Calculated properties

| formula | symmetry | case | method | remark | isotropic hyperfine parameter a for ²⁷Al [MHz] | ²⁷Al dipolar hyperfine coupling b (A∥ = a_iso + 2b) [MHz] |
|---|---|---|---|---|---|---|
| theta-aluminum oxide | C2/m | H–vacancy defect pair (H_{i}–V_{Al}), charge -1, spin 1/2, on the Al site with 4 O at a mean 1.77 Å, about Cs symmetry, nucleus: Al with 6 O at 1.85 to 2.04 Å, 1.89 Å from the atom with the most spin, mean of 2 alike | PBEsol on HSE06 geometries | the isotropic part lacks core polarization | -22.9 | 0.99 |
| aluminum nitride | - | Ni substitutional on Al, charge -1, spin 1, about Cs symmetry, nucleus: Al with 4 N at 1.83 to 1.91 Å, 3.13 Å from the atom with the most spin, mean of 2 alike | DD-PBE0 on HSE06 geometries | the isotropic part lacks core polarization | -1.33 | 0.71 |